CsCu$_{5}$Se$_{3}$ (space group Pmma), (100) facet, 5.0 Å film by vdW-DF2 → electron affinity 4.21 eV
ScTaC2 (space group Pmmn), B substituting for C (next to 2 Sc and 4 Ta), 6.25% B by revTPSS → DOS within ~0.4 eV of E$_{F}$ 0.200 states/eV per atom
Ti$_{5}$WGe$_{2}$Si$_{2}$ (space group Cmmm) by PET-OMat-S (machine-learned potential) → minimum optical phonon frequency ω$_{min}$ at the Γ point (imaginary modes negative) -66.87 cm-1
monoclinic Hg₆TeSSe₄ (space group Cm) by BLYP → enthalpy of mixing ΔH$_{mix}$ from the Cmc21 end members Hg$_{3}$SSe$_{2}$ and Hg$_{3}$TeSe$_{2}$ 4.469 meV/atom
CsRb$_{2}$LaF$_{6}$ (space group C2/m), (010) facet, 14.0 Å film by vdW-DF3-opt1 → ionization potential (IP) 7.04 eV
PtNi$_{2}$B (space group Cmcm) by r²SCAN+rVV10 → DOS within ~0.4 eV of E$_{F}$ 0.659 states/eV per atom
VSn3S3Se5 (space group Pm), sheet, 1 layer by rVV10 → DOS within ~0.2 eV of E$_{F}$ 0.276 states/eV per atom, spin polarization ratio near the Fermi energy 54.45 %, highest spin moment of any atom 0.746 μB
Nb$_{2}$Mo$_{2}$S$_{3}$Se$_{5}$ (space group Cm), P dopant on a Se site (site 1 of 5), 1 in 15 by HSE06+D3(BJ) → DOS within ~0.4 eV of E$_{F}$ 0.261 states/eV per atom
RhMn3Se8 (space group P-3m1) by PBEsol+DMFT → long-time d-shell moment in the paramagnet (maximum over sites) 3.107 μB, largest instantaneous d-shell magnetic moment 3.351 μB
Mg2AgGaS4 (space group I-42m), (100) surface, 14.2 Å film by LAK → electron affinity 4.54 eV
Rb$_{2}$CdSnTe$_{4}$ (space group I$\bar{4}$2m) by DFT-LDA → electron effective mass m* 0.34 mₑ
InAu2SbBi2 (space group R3m), (11-20) surface, 4.7 Å film by HSE06 hybrid DFT → calculated band-gap energy 0.19 eV
V4Ru4Ni5 (space group I4/m), (100) surface, 9.2 Å film by DFT-LDA → WF 4.08 eV
NaHgF$_{3}$ (space group R3c), (11$\bar{2}$0) facet, 8.8 Å film by DFT-LDA → ionization potential (IP) 7.44 eV
Zr$_{3}$Ta$_{5}$C$_{8}$ (space group C2/m), neutral C vacancy (site 3 of 4), 48-atom cell by r2SCAN meta-GGA → avg. 1NN radial relaxation around the defect (+ outward, − inward) 0.112 Å, displacement d$_{max}$ of the most displaced host atom 0.150 Å
PtSSe (space group Cm) by rVV10 → bulk modulus B 50 GPa